Within PBE0-D3(BJ), the gas-phase reaction Rh(acac)(cod) → Rh(acac) + cod (acac: acetylacetonato, cod: 1,5-cyclooctadiene) is found to have a shortest Rh-C distance to the leaving ligand in the reactant of 2.087 Å, a longest Rh-C distance to the leaving ligand in the reactant of 2.103 Å, a total Wiberg-Mayer bond order to the leaving ligand of 2.07, a Bader charge on the leaving ligand in the reactant of -0.06 e and an electronic dissociation energy to unrelaxed fragments of 483 kJ/mol.

the gas-phase reaction Rh(EtCp)(C2H4)2 → Rh(C2H4)2 + EtCp was studied in PBE0-D3(BJ), where its shortest Rh-C distance to the leaving ligand in the reactant equals 2.195 Å, its longest Rh-C distance to the leaving ligand in the reactant equals 2.280 Å, its total Wiberg-Mayer bond order to the leaving ligand equals 1.10, its Bader charge on the leaving ligand in the reactant equals -0.20 e and its electronic dissociation energy to unrelaxed fragments equals 424 kJ/mol.